First-principles data

Q: What does MACE-MPA-0 (machine-learned potential) give for Cs2Na2SeIBr (space group I4mm)?
A: The lowest optical phonon at the zone centre (negative if imaginary) is 15.03 cm⁻¹.